First-principles data

- intermediate species in Ga–N bond rupture via HF attack on GaCl2(H2O)-NH2 (a molecular model of GaN) in aqueous medium, 3 further explicit waters, etchant at 1 mol/L, a path on which the metal first binds the new group; at this point: with the bond whole and a new group other than water on the metal: ωB97M-V/SMD//B3LYP-D4 Ga-N Wiberg bond order (bond to the leaving group) 0.42, Ga-F Wiberg bond order (new bond) 0.47
- second transition state in the aqueous cleavage of the Ga-N bond of GaF2(H2O)-NHGa(OH)2(H2O) (a cluster model of GaN) by H2O2 (keeping its O-O bond), 3 further explicit waters, etchant at 1 mol/L, a path on which the metal first binds the new group; at this point: Ga-N breaks: ωB97M-V/SMD//B3LYP-D4 Ga-N Wiberg bond order (bond to the leaving group) 0.10, intrinsic atomic orbital charge on the central Ga 1.41 e, intrinsic atomic orbital charge on the leaving N -0.99 e